Computed values

1. In2GaAlO6 (space group R3), +1% biaxial strain in the (11-20) plane: PBEsol a 5.265 Å, unit cell dimension c 13.90 Å, ρ_calc 6.367 g/cm3, average nearest-neighbor distance ⟨dNN⟩ 1.980 Å, shortest Al nearest-neighbour distance 1.925 Å, longest center-to-vertex distance in the Al coordination polyhedron 1.981 Å
2. InPb (space group R-3m): PET-OMat-S (machine-learned potential) single-crystal elastic constant C44 5.00 GPa, VRH Poisson's ratio 0.416, polycrystalline longitudinal sound velocity 2.260 km s⁻¹, polycrystalline transverse sound velocity 0.857 km s⁻¹, elastic-constant Debye temperature TD 93.19 K